First-principles data

Task: estimate the DFT-r2SCAN result for I bound to the Ti vacancy in Al$_3$Ti (I4/mmm) (remark: not checked against measurements; the lowest interstitial has a host atom off its site, which may take a high barrier to reach; a lower, broken-up form of the interstitial isn't counted).
Answer: log₁₀(N$_{vac}$/N$_{host}$) for a trapped I fraction of 0.5 at T = 100 °C -43.6, log₁₀(N$_{vac}$/N$_{host}$) for a trapped I fraction of 0.5 at T = 400 °C -24.6 and log₁₀(N$_{vac}$/N$_{host}$) for a trapped I fraction of 0.5 at T = 800 °C -15.8